Computed values

Within r²SCAN molecular dynamics, one impact of a neutral 25 eV Ar atom on silicon (100) (clean p(2×2) buckled-dimer starting surface, added fluorine coverage 16.9 nm⁻²) (incident along the normal, aimed at a point 0.1 Å from the highest Si atom, on a line that passes 1.43 Å from F 0.7 Å above the top and 1.53 Å from F 0.7 Å above the top, slab at 0 K, at the moment of the greatest force on the projectile) (remark: the total energy wasn't well conserved; one trajectory, not a mean) is found to have a kinetic energy of the projectile of 4.30 eV. Within r²SCAN molecular dynamics, one impact of a neutral 50 eV Ar atom on (101) surface of α-cristobalite SiO₂ with a single-silanol density of 4.9 per nm² (incident along the normal, on a line that passes 0.60 Å from H 0.1 Å above the top and 1.31 Å from O 0.3 Å below the top, slab at 0 K, depths below the host's highest atom, negative above it) (remark: the total energy wasn't well conserved; one trajectory, not a mean) is found to have a kinetic energy of the projectile (at 0.8 fs) of 50.02 eV, a kinetic energy of the projectile (at 5 fs) of 49.94 eV, a kinetic energy of the projectile (at 9.2 fs) of 48.99 eV, a kinetic energy of the projectile (at 13.4 fs) of 44.05 eV, a kinetic energy of the projectile (at 18.4 fs) of 35.45 eV and a kinetic energy of the projectile (at 23.6 fs) of 31.75 eV. One impact of a neutral 25 eV Ar atom on β-Si3N4(0001) with 6.0 F and 6.0 NH per nm² (incident along the normal, on a line that passes 0.15 Å from H 0.7 Å above the top and 0.52 Å from N 0.2 Å below the top, slab at 0 K, depths below the host's highest atom, negative above it) was studied in r²SCAN molecular dynamics (remark: one trajectory, not a mean), where its kinetic energy of the projectile (at 1.2 fs) equals 25.03 eV, its kinetic energy of the projectile (at 7.1 fs) equals 24.96 eV, its kinetic energy of the projectile (at 13 fs) equals 23.98 eV, its kinetic energy of the projectile (at 19 fs) equals 18.74 eV, its kinetic energy of the projectile (at 26.7 fs) equals 9.04 eV and its kinetic energy of the projectile (at 27.6 fs) equals 8.09 eV. Within r²SCAN molecular dynamics, one impact of a neutral 25 eV He atom on bare monoclinic HfO₂(1̄11) slab (incident along the normal, on a line that passes 0.80 Å from O 1.2 Å below the top and 1.59 Å from Hf 1.2 Å below the top, slab at 0 K, depths below the host's highest atom, negative above it) (remark: the total energy wasn't well conserved; one trajectory, not a mean) is found to have a kinetic energy of the projectile (at 319.2 fs) of 0.10 eV. Within r²SCAN molecular dynamics, one impact of a neutral 50 eV Ar atom on free h-BN monolayer in vacuum (incident at 75° from the normal, on a line that passes 1.75 Å from N at the top and 1.78 Å from B at the top, slab at 0 K, depths below the host's highest atom, negative above it) (remark: one trajectory, not a mean) is found to have a kinetic energy of the projectile (at 26 fs) of 49.29 eV, a kinetic energy of the projectile (at 30.2 fs) of 48.88 eV, a kinetic energy of the projectile (at 40.4 fs) of 46.38 eV, a kinetic energy of the projectile (at 47.3 fs) of 45.93 eV, a kinetic energy of the projectile (at 69.3 fs) of 44.70 eV and a kinetic energy of the projectile (at 87 fs) of 45.37 eV.